First-principles data

With DFT-PBE, we obtain for tetragonal LaC₂ (lanthanum dicarbide) [I4/mmm, No. 139] (constrained to the CaC₂ lattice) a density of states within about 0.2 eV of the Fermi level of 0.311 states/eV per atom and a mean Fermi velocity of 7.656 10⁵ m/s. Calculations on B2 MgSc [Pm3̄m, No. 221] with DFT-r2SCAN yield a density of states within about 0.2 eV of the Fermi level of 1.066 states/eV per atom, a Drude plasma energy (mean over directions) of 4.521 eV and a resistivity times mean free path, ρλ (mean over directions) of 10.03 10⁻¹⁶ Ω m². With DFT-r2SCAN, we obtain for body-centered cubic sodium (+6.75% shear deformation between [110] and [001]) a density of states within about 0.2 eV of the Fermi level of 0.445 states/eV per atom, a mean Fermi velocity of 11.16 10⁵ m/s, a Drude plasma energy (mean over directions) of 6.121 eV, a resistivity times mean free path, ρλ (mean over directions) of 14.26 10⁻¹⁶ Ω m², an energy relative to the unstrained cell of 2.340 meV/atom and a shear stress of 0.362 GPa. In experiments on unstrained Na (Im-3m), the plasma energy is 5.91 eV (from optical plasma edge, core polarisation neglected). Calculations on beta-tin silicon with DFT-PBE yield a density of states within about 0.2 eV of the Fermi level of 0.351 states/eV per atom and a mean Fermi velocity of 12.60 10⁵ m/s. With DFT-PBEsol, we obtain for OsO2 [P42/mnm] (at 5 GPa) a density of states within about 0.2 eV of the Fermi level of 0.463 states/eV per atom, a shear modulus (Hill average) of 86.47 GPa, a Young's modulus (Hill average) of 239.0 GPa, an elastic constant C11 of 348.4 GPa, an elastic constant C12 of 329.0 GPa and an elastic constant C13 of 260.6 GPa. With DFT-PBE, we obtain for hexagonal BaAlSi [P6̄m2, No. 187] (constrained to the BaAlGe lattice) a density of states within about 0.2 eV of the Fermi level of 0.543 states/eV per atom and a mean Fermi velocity of 4.477 10⁵ m/s. With DFT (LDA), we obtain for TiHfCO [P4/mmm] (on the lattice of TiHfCN) a density of states within about 0.2 eV of the Fermi level of 0.386 states/eV per atom and a mean Fermi velocity of 6.333 10⁵ m/s. Calculations on A15 Mo₃Ge with DFT-PBE yield a density of states within about 0.2 eV of the Fermi level of 0.520 states/eV per atom. Calculations on trigonal Cu₂Al₃ [P3̄m1, No. 164] ((0001) plane strained biaxially by -2%) with rVV10 yield a density of states within about 0.2 eV of the Fermi level of 0.277 states/eV per atom, an energy relative to the unstrained cell of 9.416 meV/atom and a mean in-plane stress, positive in tension of -5.045 GPa. With DFT-PBEsol, we obtain for CsCl-type LuCd [Pm3̄m, No. 221] a density of states within about 0.2 eV of the Fermi level of 0.788 states/eV per atom, a mean Fermi velocity of 4.650 10⁵ m/s, a shear modulus (Hill average) of 32.07 GPa, a Young's modulus (Hill average) of 83.42 GPa, an elastic constant C11 of 88.96 GPa and an elastic constant C12 of 60.22 GPa. Calculations on L12 NbRh₃ with DFT-PBE yield a density of states within about 0.2 eV of the Fermi level of 0.602 states/eV per atom, a mean Fermi velocity of 5.032 10⁵ m/s, a shear modulus (Hill average) of 146.3 GPa, a Young's modulus (Hill average) of 367.3 GPa, an elastic constant C11 of 394.9 GPa and an elastic constant C12 of 177.9 GPa. Calculations on hexagonal hafnium diboride with DFT-PBEsol yield a density of states within about 0.2 eV of the Fermi level of 0.098 states/eV per atom, a shear modulus (Hill average) of 257.5 GPa, a Young's modulus (Hill average) of 584.0 GPa, an elastic constant C11 of 626.8 GPa, an elastic constant C12 of 67.28 GPa and an elastic constant C13 of 133.6 GPa. Experiment gives it a shear modulus of 236 GPa (hexagonal, average shear modulus) and a Young's modulus of 500 GPa (298 K). Calculations on PtGeO2 [R-3m] with DFT (LDA) yield a density of states within about 0.2 eV of the Fermi level of 0.523 states/eV per atom and a mean Fermi velocity of 3.579 10⁵ m/s. Calculations on hexagonal ZrTaCu₂ [P6̄m2, No. 187] with r2SCAN+SOC yield a density of states within about 0.2 eV of the Fermi level of 0.585 states/eV per atom. With DFT-PBEsol, we obtain for hexagonal TiNbN₂ [P6̄m2, No. 187] (constrained to the TiMoN₂ lattice) a density of states within about 0.2 eV of the Fermi level of 0.581 states/eV per atom and a mean Fermi velocity of 2.597 10⁵ m/s. With LDA (VWN), we obtain for AgAl [P213] a density of states within about 0.2 eV of the Fermi level of 0.245 states/eV per atom.